ωB97M-V/SMD//B3LYP-D4 gives the aqueous cleavage of the Ge-N bond of GeF3-NHGe(OH)3 (a cluster model of the oxidised surface of a nitride of Ge) by acid hydrolysis with H3O⁺ (3 further explicit waters, etchant at 1 mol/L, associative path) (remark: this method missed its lab check; probably too high, as the hydronium must stay beside the bond) an electronic energy of adduct INT3 minus the sum of the electronic energies of the isolated reactants of -97.0 kJ mol⁻¹, an electronic energy of the fourth transition state relative to the separated reactants (Ge-O forms) of -88.9 kJ/mol, an electronic energy of the fourth intermediate (an adduct) with respect to the isolated reactants of -125.6 kJ mol⁻¹, an electronic energy of the fifth transition state (Ge–N bond breaking) relative to the isolated reactants of -75.9 kJ mol⁻¹ and an electronic energy ΔE of the product complex referenced to the free reactants of -130.7 kJ mol⁻¹.
ωB97M-V/SMD//B3LYP-D4 predicts that the tin silicate model compound SiF<sub>3</sub>-OSn(OH)<sub>3</sub> undergoing Si–O cleavage by H<sub>3</sub>PO<sub>4</sub> in aqueous medium (associative pathway, 3 additional explicit waters, etchant concentration 1 mol/L) (remark: this method missed its lab check; includes the metal's uptake of water; the metal may hold too few waters; forms with a further bridge, which can be much lower, were left out) has an electronic energy of adduct INT3 minus the sum of the electronic energies of the isolated reactants of -136.8 kJ mol⁻¹, a ΔE<sub>el</sub>(TS4, H transfer) vs. separated reactants of -131.1 kJ mol⁻¹, an electronic energy of the fourth intermediate (an adduct) with respect to the isolated reactants of -137.9 kJ mol⁻¹, an electronic energy of the fifth transition state (Si–O bond breaking) relative to the isolated reactants of -107.0 kJ mol⁻¹ and an electronic energy ΔE of the product complex referenced to the free reactants of -121.6 kJ mol⁻¹.